Simulation summary

Crystal  Space group  Case  Theory  Remark  C_Q(⁶³Cu) [MHz]
monoclinic HfO₂  P2₁/c, no. 14  nearest-neighbor S_{O}–Cuᵢ pair, charge 0, spin 1/2, on the O site with 3 Hf at a mean 2.08 Å, about C1 symmetry, nucleus: Cu with 2 O at 1.98 to 2.31 Å, 1 S at 2.20 Å and 4 Hf at 2.65 to 2.84 Å, part of the defect and with the most spin  r²SCAN on HSE06 geometries  not checked against measurements; this charge is never the stable one  -40.8